First-principles data

According to MACE-MPA-0 (machine-learned potential), L12 AgAu3 (space group Pm-3m) has an energy of mixing from Au and Ag in the Fm-3m structure of -41.19 meV/atom.